Computed values

Within transition-state theory on r²SCAN+rVV10, the reaction MoCl5 → MoCl4* + Cl* (opening one of the surface's Si-N bonds) on a-Si3N4 with 4.3 F/nm² and 4.3 NH/nm² (1.16 nm² slab cell, gas phase at 10 Pa) (remark: this method missed its lab check on sticking probabilities; its edge-sharing tetrahedra may be unusually reactive; one patch of a glass that a learned potential made; the slab has a lower form; with estimated vibrations) is found to have a lg(A/s⁻¹) for the forward reaction of the adsorbed reactant, T = 250 °C of 13.0 and a log10 of the first-order rate constant for reaction of the adsorbed species, in s⁻¹, at 250 °C of 8.8. gaseous SnCp⁻ (triplet, rearranged, anion of: (cyclopentadienyl)tin) was studied in ωB97X-D3(BJ), where its charge on the Sn atom from Hirshfeld population analysis (HPA) equals -0.38 e and its Hirshfeld spin density on Sn equals 1.77. splitting of chemisorbed SiHI2 into adsorbed SiHI and an iodine adatom on Si-terminated C54-type TiSi2(111) was studied in rev-vdW-DF2, where its I-Si bond length in the transition state (breaking bond) equals 3.30 Å, its imaginary frequency of the transition state (magnitude, rigid slab) equals 19 cm⁻¹, its net charge on the adsorbate at the saddle point (Bader partitioning) equals -0.52 e and its ΔZPE‡ (forward) equals -0.01 eV. Within optB86b-vdW, MoSe2 (4 layers, stacking order AbA CaC BcB CbC) (stacking written from the bottom layer up, anion sites capitalized) (remark: not checked against measurements) is found to have a calculated band gap of 0.9 eV. The reaction Ge-H* + SiMe3(NMe2) → Ge-SiMe3* + HNMe2 (SiMe3(NMe2) = (dimethylamino)trimethylsilane) on Si0.5Ge0.5(100), with OH on each dimer's Si and H on its Ge, on alternate sides of the row (1.22 nm² slab cell, gas phase at 10 Pa) was studied in transition-state theory on optB88-vdW//r²SCAN+rVV10 (remark: r2SCAN+rVV10 missed its lab check on sticking probabilities; one random arrangement of the alloy; with estimated vibrations), where its log10 of the net rate per site in s⁻¹ at 150 °C, ignoring competing reactions equals -6.3, its log10 of the net rate per site in s⁻¹ at 250 °C, ignoring competing reactions equals -5.5, its log10 of the net rate per site in s⁻¹ at 350 °C, ignoring competing reactions equals -5.0 and its log10 of the net rate per site in s⁻¹ at 450 °C, ignoring competing reactions equals -4.6. The etch step *GaF3 + HCl(g) → *GaF3-Cl + H (on 1 O) (HCl splitting its H-Cl bond) on fluorinated β-Ga2O3(010), with 2.9 terminal F and 8.7 bridging F per nm² (cell area 1.37 nm²) was studied in RPBE//r²SCAN+rVV10 (remark: not checked against measurements; other bonds change too; the product isn't quite the equation's; the surface is metastable, as it has a lower form), where its relative energy of the product (separated reactants = 0) equals -0.25 eV. interstitial H near the interface of amorphous HfO2 on monolayer MoS2 (0.3 Å into the monolayer MoS2 from interface 1, bonded to 1 O at charge +1, bonded to 1 Hf at charge -1) was studied in HSE06+D3(BJ) (remark: one site in one model; one charge is only metastable; its depth differs with its charge; this method missed its lab check; includes rebonding), where its configuration-coordinate difference ΔQ between the +1 and -1 charge states equals 13.2 amu^½ Å. Within scalar-relativistic PBE0, a free pair of neutral niobium and rhodium atoms (lowest-energy state found, zero impact parameter, as a function of c.m. collision energy) (remark: not checked against measurements) is found to have a turning-point distance for a collision energy of 1 eV of 1.655 Å, a turning-point distance for a collision energy of 3 eV of 1.606 Å, a turning-point distance for a collision energy of 10 eV of 1.495 Å, a turning-point distance for a collision energy of 30 eV of 1.335 Å, a turning-point distance for a collision energy of 100 eV of 1.116 Å and a turning-point distance for a collision energy of 300 eV of 0.905 Å. The band of the O-H stretch of hydrogen-bonded OH bonded to two Hf (the higher in wavenumber of 2 such; one mode per cell) at the reacting site after the step O-H* + HfI4 → O-HfI3* + HI on hydroxylated m-HfO2(-111) surface (OH coverage: 2.3 nm⁻² terminal, 2.3 nm⁻² bridging) (1.3 nm² surface cell) was studied in r²SCAN+rVV10 (remark: the product may have lower forms), where its average length of the stretching bonds equals 0.976 Å, its Cartesian interatomic force constant along the bond equals 43.2 eV/Å² and its H···O hydrogen-bond length equals 2.13 Å. Within r2SCAN, F substituting for C complexed with C on the Si site in 4H-SiC (4H polytype, charge +3, Cs symmetry, atom: the defect's C, with 3 C as neighbours) is found to have a highest single-atom vibrational wavenumber with all other atoms frozen of 844 cm⁻¹, an Einstein-oscillator wavenumber ν̃_E for one atom vibrating along its second-stiffest axis in an otherwise rigid lattice of 833 cm⁻¹ and an Einstein-oscillator wavenumber ν̃_E for one atom vibrating along its axis of smallest force constant in an otherwise rigid lattice of 710 cm⁻¹. Within transition-state theory on r²SCAN+rVV10, the reaction C3H9Si* + NH3 → C3H11NSi + H* at a full inhibitor layer of (dimethylamino)trimethylsilane (bound by SiMe3(NMe2) + H* → SiC3H9* + C2H7N; 2.8 per nm²) on amorphous SiO2 with 4.1 OH per nm² (1.45 nm² cell, gas at 10 Pa) (remark: this method missed its lab check on layers' densities and losses; one patch of a glass that a learned potential made; the loss may only thin the layer; the slab has a lower form) is found to have a log10 of the net rate per site in s⁻¹ at 150 °C, ignoring competing reactions of -11.5, a log10 of the net rate per site in s⁻¹ at 250 °C, ignoring competing reactions of -9.3, a log10 of the net rate per site in s⁻¹ at 350 °C, ignoring competing reactions of -7.8 and a log10 of the net rate per site in s⁻¹ at 450 °C, ignoring competing reactions of -6.7. the fragmentation of adsorbed SiBr3CH3 into SiBr3 and CH3 adspecies on Si-terminated t-WSi2(112) was studied in optB88-vdW//rev-vdW-DF2 (remark: the same calculation in rev-vdW-DF2 missed its lab check), where its energy barrier for the surface reaction from the adsorbed initial state equals 1.50 eV and its transition-state energy relative to the gas-phase reactant equals 0.86 eV. An In atom (bonded to 4 O at 2.03 to 2.11 Å) in underdense amorphous InGaZnO4 of density 5.24 g/cm³ (no defects, quench #1) was studied in r2SCAN (remark: such values missed their lab check, which had only other elements; a learned potential made the glass), where its ¹¹⁵In NQCC (C_Q) equals 272 MHz and its electric-field-gradient (EFG) asymmetry η equals 0.56. A Zn atom (bonded to 4 O; 3.56 Å from the defect) at an O vacancy (charge 0; the missing O was bonded to 4 Zn; nearest metals Zn at 1.4 Å, Zn at 1.7 Å, Zn at 2.1 Å, Zn at 2.5 Å and Zn at 3.6 Å) in non-crystalline In-Zn oxide of metal composition In:Zn = 1:5 was studied in r2SCAN (remark: such values missed their lab check; a learned potential made the glass), where its ⁶⁷Zn C_Q equals 21.3 MHz and its electric-field-gradient (EFG) asymmetry η equals 0.49. Within optB86b-vdW, a parallel bilayer of ZrSe2 on GaSe in AbbA BcA stacking (sites lettered from the bottom, anions in capitals, strained to a common lattice) (remark: not checked against measurements) is found to have an electrostatic potential of the top vacuum region relative to the bottom one of -103.3 mV, an in-plane rigid-layer mode frequency of 15.1 cm⁻¹ and a rigid-layer breathing mode frequency of 29.8 cm⁻¹. Within r²SCAN on r²SCAN+rVV10 geometries, a Si atom (bonded to 4 Cl) of intact adsorbed SiCl4 on (111) surface of iridium with 25% of its fcc hollows occupied by oxygen in a 2×2 superstructure (adsorbed at an areal density of 0.98/nm²) (remark: at best metastable, as a reacted form is lower) is found to have a Si Bader charge (ground state) of 2.89 e, a Bader charge on Si in the core-hole state, including the charge of the hole of 2.08 e and a Bader electrons gained by the adsorbate upon core-hole creation (overestimates the charge transfer) of 0.64. Within ωB97M-V//ωB97X-D3(BJ), the gas-phase dissociation Ru(CO)3(N2)⁺ → Ru(CO)2(N2) + CO⁺ (remark: not checked against measurements; unsure, as CCSD(T) disagrees) is found to have an energy change on dissociation at 0 K of 8.77 eV. HCl adsorbed on Al/Co-terminated CoAl(110) was studied in optB88-vdW//rev-vdW-DF2 (remark: the same calculation in rev-vdW-DF2 missed its lab check on binding energies), where its adsorption Gibbs free energy ΔG_ads(T, p) at T = 200 °C and p = 10 Pa, harmonic approximation equals 0.66 eV, its adsorption Gibbs free energy ΔG_ads(T, p) at T = 300 °C and p = 10 Pa, harmonic approximation equals 0.85 eV and its adsorption Gibbs free energy ΔG_ads(T, p) at T = 400 °C and p = 10 Pa, harmonic approximation equals 1.04 eV. Within RPBE//rev-vdW-DF2, the reaction acac* → CH3C(O)CC(CH3)O* + H* on Ru/Si-terminated CsCl-type RuSi(110) (acac: acetylacetonate) is found to have an energy barrier for the surface reaction from the adsorbed initial state of 0.44 eV. the gas-phase reaction cyclo[CH2CH2CH2CH2CH2CH2] → cyclo[CH2CH2CH2CH2CHCH] + H2 was studied in rev-vdW-DF2//PBE0-D3(BJ) (remark: not checked against measurements), where its reaction enthalpy at 298 K equals 108.0 kJ mol⁻¹. GaN (wurtzite), Mg content 12.5% and Si content 12.5% of cation sites (fully relaxed, single Ga36Mg6Si6N48 SQS, single domain) was studied in PBEsol (remark: not checked against measurements), where its elastic constant C11 equals 325 GPa, its elastic constant C12 equals 123 GPa, its elastic constant C13 equals 94 GPa, its elastic constant C33 equals 348 GPa and its elastic constant C44 equals 88 GPa. an O vacancy near the interface of SiO2 on Si-strained Si0.75Ge0.25(001) (2.0 Å into the amorphous SiO2 from interface 1, total charge 0, reaction: Si-Si + H2 → Si-H + H-Si) was studied in RPBE (remark: one path at one site in one model; may include a change elsewhere in the stack; the reactants have a lower arrangement; not checked against measurements), where its E_a,fwd equals 1.87 eV and its E_FS − E_IS equals -0.27 eV. Within r2SCAN, an O atom (bonded to 2 In, 1 Ga and 1 Zn; 2.98 Å from the defect) at an O vacancy (charge +2; the missing O was bonded to 3 In and 1 Zn; nearest metals Zn at 2.1 Å, In at 2.2 Å, In at 2.8 Å, In at 2.9 Å and Ga at 3.1 Å) in a-In–Ga–Zn–O with cation ratio In:Ga:Zn = 2:1:1 (remark: not checked against measurements; a learned potential made the glass; includes a lasting rearrangement of the glass; without the cell's charged background, about 0.2 eV higher per unit of positive charge; with the core hole its sign may differ) is found to have an initial-state O 1s binding energy relative to the average for oxygen in the defect-free film of 0.07 eV and an initial-state contribution to the O 1s binding energy shift, referenced to the same atom with no defect present of -0.13 eV. e + VOF3 → O + VF3+ + 2e (dissociative ionization, gas phase) was studied in B2GP-PLYP-D3(BJ)//ωB97X-D3(BJ) (remark: not checked against measurements), where its thermodynamic threshold energy at 0 K equals 16.26 eV. Within PBEsol on r²SCAN+rVV10 geometries, a shorted capacitor of wurtzite Al0.67Sc0.33N (0001) on Pt(111) and under Al(111) (8 cation planes thick, ordered alloy with zigzag chains of the rarer cation, fcc Pt and fcc Al strained to fit the film, abrupt single-domain model) (remark: not checked against measurements; an electrode reconstructed) is found to have an interface-averaged electron Schottky barrier in the up-polarized state minus that in the down-polarized state of -0.30 eV and an E_up − E_down per unit area of 2.04 J/m^2. Within r²SCAN+rVV10, monoclinic (P21/c) ZrO2 with La on 6.25% of the cation sites and compensating vacancies on 1.56% of the O sites (stress-free, one quasi-random Zr30La2O63 cell) (remark: not checked against measurements) is found to have a shortest pseudocubic lattice parameter of 5.148 Å, an intermediate pseudo-cubic cell parameter of 5.271 Å and a longest cell edge in the pseudocubic setting of 5.297 Å. tetragonal (P42/nmc) ZrO2 with Ti on 6.25% of the cation sites (clamped to the polar phase's (001) plane at -2% biaxial strain, in its own lowest orientation, one quasi-random Zr30Ti2O64 cell) was studied in r²SCAN+rVV10 (remark: not checked against measurements), where its average ion-clamped dielectric constant ε_∞ equals 5.14. An O atom (bonded to 3 In and 1 Zn at 1.94 to 2.27 Å) in a-In–Ga–Zn–O with cation ratio In:Ga:Zn = 4:2:3 (no defects, quench #5) was studied in r2SCAN (remark: such values missed their lab check; a learned potential made the glass), where its nuclear quadrupole coupling constant C_Q of ¹⁷O equals -1.84 MHz and its electric-field-gradient (EFG) asymmetry η equals 0.20. the gas-phase reaction SbBr → Sb + Br was studied in a collision-limit estimate on ωB97M(2)//PBE0-D3(BJ) (remark: not checked against measurements), where its log10 k_∞ (s⁻¹), upper bound, 200 °C equals -13.3, its log10 k_∞ (s⁻¹), upper bound, 300 °C equals -8.4 and its log10 k_∞ (s⁻¹), upper bound, 400 °C equals -5.1. The etch step (*Si)2(*SiCl)SiCl + H2O(g) → (*Si)2SiCl(OH) + *SiHCl (H2O breaking the Si-Si dimer bond) on Si(100)(2×1) with two Cl atoms per dimer (one on each Si) (cell area 1.18 nm²) was studied in RPBE//r²SCAN+rVV10 (remark: not checked against measurements), where its adsorption energy of the pre-reaction complex (negative if exothermic) equals 0.46 eV and its relative energy of the product (separated reactants = 0) equals 0.63 eV. N on Ge's site next to Si on Ge's site in diamond-cubic Ge (space group Fd-3m) (at the measured lattice, charge +1, C3v symmetry, local vibrational mode: the 2nd highest of 4, shared by the defect's N and Si, 2-fold degenerate) was studied in r2SCAN, where its Δω_harm (²⁸Si→³⁰Si at defect Si) equals -6.3 cm⁻¹ and its ν_harm(¹⁵N) − ν_harm(¹⁴N) for isotopic substitution of the defect N equals -5.5 cm⁻¹. the reaction Ni(acac)* + H* → Ni* + Hacac* on Al/Ni-terminated NiAl(110) (Hacac: acetylacetone (enol), acac: acetylacetonate) was studied in RPBE//rev-vdW-DF2 (remark: this method puts whole depositions too far uphill), where its ΔE_r (each adsorbed species calculated separately) equals 1.87 eV.